Ni3Ga2Al (space group P-3m1) by r2SCAN -> reflectance at 450 nm 46 %, reflectance at 550 nm 38 %, reflectance at 633 nm 34 %, reflectance at 650 nm 35 %
cerium antimonide CeSb (space group Fm-3m) by r²SCAN+rVV10 -> reflectance at 450 nm 37 %, reflectance at 550 nm 40 %, reflectance at 633 nm 38 %, reflectance at 650 nm 39 %